Calculated properties

Calculations on Zn15Ni13Co2O30(OH)2 in Cm with r2SCAN+U yield a volume per atom of 9.4 Å³/atom.

With DFT (r2SCAN), we obtain for Rb$_{2}$PdGeO$_{4}$ in #84 a volume per atom of 17.3 Å³/atom.

Calculations on CsMgTaO4 in I-4 with DFT (r2SCAN) yield a volume per atom of 22.1 Å³/atom.

With DFT (r2SCAN), we obtain for TiTa2Nb2Ni14Te in I-4m2 a volume per atom of 13.2 Å³/atom.